Cs3RhF6 in R-3, neutral F vacancy, 30-atom cell
functional: r²SCAN
mean outward NN displacement Δr around the defect: -0.267 Å
maximum host-atom displacement: 0.514 Å

W2N in P63/mmc, neutral W vacancy, 24-atom cell, W-rich
functional: PET-OMat-S (machine-learned potential)
E$_{f}$: 2.71 eV

monoclinic Fe$_{3}$Pt$_{4}$Ni$_{2}$ in #12, (100) facet, 11.8 Å film
functional: r²SCAN
workfunction: 4.56 eV

rhombohedral chromium aluminum carbide (Cr$_{2}$AlC) in #160, (11$\bar{2}$0) facet, 5.6 Å film
functional: PBEsol+DMFT
highest long-lived on-site d-electron moment in the paramagnetic (PM) phase: 2.521 μ_B
largest instantaneous d-shell moment m$_{inst}$: 2.990 μ_B

rhombohedral Y$_{3}$ScO$_{6}$ in #148, As at the Sc position (site 1 of 2), 1 in 4
functional: PET-OMat-S (machine-learned potential)
substitution energy E$_{sub}$: 6.93 eV

hexagonal Ca$_{2}$Pd in #189
functional: PET-OMat-S (machine-learned potential)
V/N: 27.5 Å3/atom

rhombohedral Sc$_{4}$Ru$_{3}$Ga in #166, (10$\bar{1}$0) facet, 5.2 Å film
functional: WC
calculated band gap: 0.00 eV

Cs2TlAs in P21/m, Hg substituting for Tl, 25% Hg
functional: WC
remark: doubtful
total spin moment per cell: 0.334 μ_B
largest local spin magnetic moment μ$_{spin}$: 0.035 μ_B

hexagonal SrCaNI in #186, neutral I-site vacancy, 32-atom cell, from the pure elements
functional: HSE
remark: doubtful: it includes the strain energy of another functional's geometry
E$_{f}$: 3.42 eV

cubic NaCaCoH$_{6}$ in #216
functional: HSE
calculated smallest valence-to-conduction band gap at the same k-point: 4.498 eV

D019 trinickel aluminide, neutral Al-site vacancy, 24-atom cell
functional: LDA
density of states within about 0.4 eV of the Fermi energy: 1.125 states/eV per atom
spin polarisation of the electronic states near the Fermi level: -35.83 %
total spin moment per cell: 5.335 μ_B
largest local spin magnetic moment μ$_{spin}$: 0.338 μ_B

orthorhombic ordered W$_{0.5}$Mo$_{0.5}$Ge$_{2}$ in #65, (010) facet, 8.2 Å film
functional: r2SCAN+SOC
workfunction: 4.50 eV